HSE06//r²SCAN+rVV10 run on Si(110), with one H on each top Si atom, after adsorbing 1.6 HCl per nm², removal of one surface atom as SiHCl2(g), 1.25 nm² cell (remark: not checked against measurements; a rebuilt layer, which a real surface needn't reach; an upper bound) finished: minimum removal energy over the sites sampled, any ligands coming from the surface = 2.72 eV
r²SCAN+rVV10 run on single adatom of Ru on Cu(111) with one quarter of its top-layer sites taken by Au (remark: not checked against measurements; the added element's arrangement is assumed) finished: activation energy for adatom hopping along the easiest direction = 0.329 eV
rev-vdW-DF2 run on unmodified ZrO2(-111) in the monoclinic phase, ordered monolayer of the sulfonic acid C12H26O3S (R-SO3H → RSO3* + H*, R = dodecyl, H* on a surface anion), 4.51 molecules per nm², 2 per cell (remark: this kind of calculation missed its lab check; such changes were mostly too negative) finished: work function change upon coating (vacuum level shift, no band bending) = -0.44 eV
rev-vdW-DF2//r²SCAN+rVV10 run on H-covered Ru(0001) (1 ML, fcc sites), reaction MoO2Cl2 → MoOCl2* + O*, 1.01 nm² cell (remark: not checked against measurements) finished: reaction energy to the adsorbed products relative to the separated reactants (annealed surface) = 0.45 eV
B2GP-PLYP-D3(BJ)//ωB97X-D3(BJ) run on gas-phase ion-pair formation e⁻ + PtCp(OH) → PtCp⁺ + OH⁻ + e⁻ (remark: not checked against measurements; a ground state's spin is unsure) finished: thermochemical onset at 0 K = 9.13 eV
r²SCAN-D4//ωB97X-D3(BJ) run on gaseous Si(nPr)F3, name: trifluoro(propyl)silane (remark: not checked against measurements; the ion is at best metastable) finished: anion vertical electron detachment energy (VEDE) = 1.67 eV
r²SCAN run on InGaZnO4 quenched into the amorphous state at 3 K ps⁻¹, Zn atom (bonded to 4 O; 3.62 Å from the defect) at an O vacancy (charge 0; the missing O was bonded to 2 Ga and 1 Zn; nearest metals Zn at 1.4 Å, Ga at 1.6 Å, Ga at 2.6 Å, Ga at 3.2 Å and Zn at 3.5 Å) (remark: such values missed their lab check; a learned potential made the glass) finished: ⁶⁷Zn quadrupolar coupling constant C_Q = 9.5 MHz, electric-field-gradient (EFG) asymmetry η = 0.35
rev-vdW-DF2//r²SCAN+rVV10 run on bare (110) face of molybdenum, reaction MoO2Cl2 → MoO2Cl* + Cl* at a full inhibitor layer of 1,2,4-triazole (bound by triazole → C2H3N3*; 2.6 per nm²), less one molecule per cell,, 1.54 nm² cell (remark: not checked against measurements) finished: energy of the adsorbed products relative to the separated reactants = -4.61 eV
r²SCAN with HSE06 band edges run on zinc-blende AlAs, interstitial N (remark: a lower state may be missing; such peaks were too low in GaN) finished: emission maximum assuming radiative hole capture by a center of charge -1 = 0.77 eV
r²SCAN+rVV10 with PBEsol's Born charges and ε∞ run on Ruddlesden-Popper form of Sr2TiO4, (001) film at +1% biaxial strain, space group I4/mmm, the ideal Ruddlesden-Popper cell's axes a ≤ b, single domain at 0 K and fixed strain (remark: this method missed its lab check) finished: avg. static dielectric constant κ = 90.0, out-of-plane ε(0) = 17.9, static εr (E ∥ a) = 126, static relative permittivity along the b axis = 126, static dielectric constant along c = 17.9
r²SCAN+rVV10 run on clean TiN(100), reaction iPrOH → OiPr* + H* (by O-H scission, with the H going to the surface's N; iPrOH = isopropanol), 1.16 nm² cell (remark: not checked against measurements; its electronic state is in doubt) finished: energy of the adsorbed products relative to the separated reactants = -0.88 eV
r²SCAN+rVV10 run on amorphous SiO2 surface bearing 4.1 OH groups per nm², pyrrole adsorbed, 1.45 nm² cell (remark: one patch of a glass that a learned potential made; the reference surface relaxed to a lower form; the slab has a lower form) finished: adsorption-induced change in cell dipole moment, positive with the positive end outward = -0.12 e Å, zero-point vibrational energy correction to E_ads = 0.04 eV, harmonic ΔS of adsorption at 250 °C and 1 bar = -153 J/(mol K)
scalar-relativistic Hartree-Fock run on an isolated pair of neutral Pd and Re atoms, lowest electronic state found, relative to the separate atoms (remark: not checked against measurements) finished: interatomic potential at 0.4 Å = 7766.7 eV, interatomic potential at 0.45 Å = 5368.5 eV, interatomic potential at 0.5 Å = 3797.5 eV, interatomic potential at 0.6 Å = 2051.3 eV, interatomic potential at 0.7 Å = 1175.3 eV, interatomic potential at 0.8 Å = 685.0 eV
RPBE + transition-state theory with a kT/h prefactor run on threefold-coordinated Si atom with one dangling bond and three O neighbours, near the interface between SiO2 and Si0.75Ge0.25(001) strained to the Si lattice, 3.6 Å into the amorphous SiO2 from interface 2, total charge 0, reaction: Si-H + H2O → Si-OH + H2 (remark: one path at one site in one model; not checked against measurements) finished: log10(kf/s⁻¹) with zero-point energy correction at 125 °C = -3.0, log10(kf/s⁻¹) with zero-point energy correction at 400 °C = 3.7
PBEsol (partly with r²SCAN force constants) + T-matrix and Boltzmann transport run on corundum (Al2O3), Sn atom occupying an Al lattice site, charge +1, no free-carrier scattering, 1e20 defects/cm³, averaged over directions (remark: the same calculation in r2SCAN missed its lab check on dopants that give free carriers; the defect's scattering is probably a little low) finished: κph at T = 200 K = 44.1 W m-1 K-1, κph at T = 400 K = 20.4 W m-1 K-1, κph at T = 600 K = 13.8 W m-1 K-1
PBE0-D3(BJ)/SMD//B3LYP-D4 with 12 explicit outer waters run on acid ionization of [Ru(NH2OH)2(H2O)4]³⁺ in water to H⁺ and the conjugate base [Ru(NH2OH)2(OH)(H2O)3]²⁺, ligand, in any protonation state: hydroxylamine (remark: the same calculation in ωB97M-V/SMD missed its lab check; the method's mean absolute error on like measurements is 2.2 log units) finished: −log Ka at 25 °C = 0.2
LAK on r²SCAN geometries run on amorphous In-Ga-Zn oxide (In:Ga:Zn = 1:3:6), O atom (bonded to 3 Ga at 1.91 Å), defect-free, quenched sample 3 (remark: such values missed their lab check; a learned potential made the glass) finished: C_Q (e²qQ/h) of ¹⁷O = 5.12 MHz
ωB97M-V//ωB97X-D3(BJ) run on gas-phase dissociative electron attachment e⁻ + AlCl(OiPr) → AlCl + OiPr⁻ (remark: not checked against measurements) finished: thermochemical onset at 0 K = 0.93 eV
binary-encounter-Bethe (BEB) theory on Hartree-Fock orbitals with an ωB97M-V threshold run on gaseous Sn(OH)(Me-amd), name: (N,N'-dimethylacetamidinato)(hydroxo)tin (remark: not checked against measurements) finished: kiz (Maxwellian, Te = 2 eV) = 8.7e-16 m³/s, kiz (Maxwellian, Te = 3 eV) = 5.3e-15 m³/s, kiz (Maxwellian, Te = 5 eV) = 2.9e-14 m³/s, kiz (Maxwellian, Te = 10 eV) = 1.4e-13 m³/s
B2GP-PLYP-D3(BJ)//ωB97X-D3(BJ) run on gas-phase electron-impact dissociative ionization e + PtBr2 → PtBr⁺ + Br + 2e (remark: not checked against measurements) finished: thermochemical onset at 0 K = 12.37 eV
rev-vdW-DF2 run on surface reaction TaI2* + H* → TaI* + HI* on the Al-terminated Al3Ta(110) surface (remark: this method missed its lab check; no saddle, and the path may rise further) finished: ΔE_max of the proposed path vs. separately adsorbed reactants = 1.98 eV
r²SCAN run on amorphous oxide of Ga and Zn in the atomic ratio 1:5, Zn atom (neighbours O at 1.92, 1.98 and 1.99 Å; nearest metal Zn at 2.70 Å; 1.83 Å from the defect) at an O vacancy (charge +1; the missing O was bonded to 1 Ga and 2 Zn; nearest metals Ga at 1.8 Å, Zn at 1.8 Å, Zn at 1.8 Å, Zn at 3.1 Å and Zn at 3.4 Å) (remark: a learned potential made the glass; this form is never the stable one in HSE06) finished: s-projected atomic spin population (PAW sphere) = 0.011 electrons, spin-up minus spin-down p occupancy of the atom's PAW sphere = 0.010 electrons, d component of the site-projected spin magnetisation (PAW sphere) = 0.018 electrons
r²SCAN+rVV10 run on bare (110) face of tungsten, inhibitor layer of thiophene (bound by thiophene → C4H4S*), 1.48 nm² cell (remark: this method missed its lab check on layers' densities and losses) finished: mean reaction energy of the molecules added between 0 and 0.7 per nm² = -4.52 eV, mean reaction energy of the molecules added between 0.7 and 1.3 per nm² = -4.60 eV, mean reaction energy of the molecules added between 1.3 and 2 per nm² = -4.63 eV, mean reaction energy of the molecules added between 2 and 2.7 per nm² = -3.44 eV, mean reaction energy of the molecules added between 2.7 and 3.4 per nm² = -0.51 eV
r²SCAN-D4//ωB97X-D3(BJ) run on the gas-phase dissociative ionization e⁻ + HfI(NMe2)2 → HfI(NMe2)⁺ + NMe2 + 2 e⁻ (remark: not checked against measurements) finished: thermochemical onset at 0 K = 10.30 eV
CCSD(T)//ωB97X-D3(BJ) run on the gas-phase dissociative electron attachment e⁻ + Si2H5(NiPr2) → SiH3SiHN(CH(CH3)2)2⁻ + H, parent molecule: (diisopropylamino)disilane (remark: not checked against measurements) finished: thermochemical onset at 0 K = 2.14 eV
scalar-relativistic r²SCAN run on an isolated pair of neutral K and Sc atoms, lowest electronic state found finished: splitting between the two lowest-energy electron configurations found (R = 1.3 Å) = 0.01 eV, splitting between the two lowest-energy electron configurations found (R = 1.4 Å) = 0.09 eV, splitting between the two lowest-energy electron configurations found (R = 1.5 Å) = 0.14 eV, splitting between the two lowest-energy electron configurations found (R = 1.6 Å) = 0.19 eV, splitting between the two lowest-energy electron configurations found (R = 1.8 Å) = 0.29 eV, splitting between the two lowest-energy electron configurations found (R = 2 Å) = 0.42 eV
r²SCAN ΔSCF on r²SCAN+rVV10 geometries run on adsorbate-free Ir (111) facet, O atom (in CO; bonded to C; one of 2 alike) of reacted CoCp(CO)2 (split into C5H5Co (on Ir) and 2 × CO (on Ir)), coverage 0.98 per nm² (remark: its lab check passed, but had no case like this; other products may be lower) finished: O 1s core-level binding energy relative to EF (calibrated against one experimental peak) = 532.22 eV
r²SCAN run on cubic PbTe (Fm-3m, #225), (110) facet, 16.2 Å slab, relaxed in the 1×1 cell, cut between atomic planes 2.31 Å apart, with Pb and Te outermost on both sides, on one of the slab's two faces, for the Te atom 2.26 Å below the outermost atom finished: outward relaxation relative to the bulk-terminated position = 0.11 Å, in-plane displacement from the bulk position = 0.03 Å, QTAIM atomic charge = -0.72 e, minimum Te-Pb distance = 3.07 Å
ωB97M-V//ωB97X-D3(BJ) run on gaseous LaCp2⁺, cation of: bis(cyclopentadienyl)lanthanum finished: spin multiplicity of the lowest electronic state = 1
rev-vdW-DF2 run on Al(CH3)3F adsorbed on Al-terminated Al3Ti(110) (remark: this method missed its lab check) finished: formation energy relative to Al(s), CH4(g), HF(g) and H2(g) = -0.51 eV
PBEsol run on anatase TiO2 co-doped with 2 Sc on Ti and 2 Cl on O sites per 8 formula units, lowest arrangement found, stress-free, space group P1, the ideal anatase cell's axes a ≤ b (remark: not checked against measurements; includes local shifts around the defects) finished: mean polar off-centring of titanium along the a axis = 0.077 Å, site-averaged Ti polar displacement δb = 0.001 Å, average polar displacement of Ti along c = 0.002 Å, polarization P from ionic displacements and formal charges = 3.5 μC/cm2
r²SCAN-D4/SMD//B3LYP-D4 run on aqueous oxidation of the Si-H bond of Si(SiH3)2F-H (a cluster model of silicon) by H2O2 with HF, 3 further explicit waters, etchant at 1 mol/L, its parts already together, one-step oxidation (remark: this method missed its lab check) finished: Gibbs free energy of association of the separated reactants into the reactant complex at 25 °C = 22.4 kJ mol⁻¹, ΔG(separated reactants → TS) at 25 °C with Si–O/H–O forming, Si–H/O–O breaking and 4 H transferring = 62.1 kJ mol⁻¹, ΔG of the product complex vs. separated reactants (25 °C) = -425.9 kJ mol⁻¹